Crystal; System; Functional; Remark; Electronic energy change from the isolated reactants to the fourth TS (cleavage of the silicon–nitrogen bond) [kJ mol⁻¹]; ΔE_elec of the product complex vs. separated reactants [kJ mol⁻¹]
the aqueous cleavage of the Si-N bond of SiF3-NHBH2 (a cluster model of SiBN) by water (helped by H3PO4); 3 further explicit waters, etchant at 1 mol/L, associative path; ωB97M-V/SMD//B3LYP-D4; this method missed its lab check; -35.2; -73.8
acetic acid-assisted hydrolysis of the Si-N bond of Si(NH2)3-N(SiH3)2 (a cluster model of silicon nitride) in aqueous solution; 3 further explicit waters, etchant at 1 mol/L, associative path; ωB97M-V/SMD//B3LYP-D4; this method missed its lab check; -56.1; -157.5